DFT results

| Formula | Space group | Method | Magnetic moment [μB per atom] |
|---|---|---|---|
| Mn$_{2}$FeCoAl$_{8}$ | I4/mmm | r²SCAN+SOC | 0.43 |